Computed values

crystal, case, functional, remark, core-level C 1s binding-energy shift (relative to C bonded to 3 H and N in gaseous Mo(NMe2)4) [eV]
"dried amorphous SiO2, with strained, exposed Si and 1.4 free OH per nm²", "C atom (in C6H18MoN3; bonded to 3 H and N; one of 6 alike) of reacted Mo(NMe2)4 (split into C6H18MoN3 (on O) and C2H6N (on Si)), coverage 0.69 per nm²", PBEsol ΔSCF on r2SCAN+rVV10 geometries, "not checked against measurements; one small patch, and a learned potential made the glass; the surface is metastable, as it has a lower form; other products may be lower", -0.02